Ca3CrSe5 [P63/mcm] by r2SCAN → largest atomic moment 2.83 μB, magnetisation 0.00 T, size of the spin polarisation at Fermi level 0.00 %, lead of parallel spins over the best other order -37 meV per magnetic atom
MgNiO₁₂P₄ [C2/c] by r2SCAN+U → free path beyond which half of the heat is carried at 300 K by the Boltzmann equation in r2SCAN+U 19.3 nm, share of the heat-carrying phonons' scattering that is by four-phonon collisions at 300 K by the Boltzmann equation in r2SCAN+U 23.3 %
zirconium pentatelluride [Cmcm] by rev-vdW-DF2 → volume 33.5 Å³ per atom
AgAsCu₂Te₄ (1 0 5) surface [I4̄2m] by r2SCAN+rVV10 → surface energy 0.48 J/m²